r2SCAN+D3(BJ) run on rhombohedral selenium in No. 148 (remark: doubtful: two programs disagree under rev-vdW-DF2) finished: theoretical E_gap = 1.45 eV; vs expt.: band gap = 1.9 eV (rhombohedral (Se6 rings))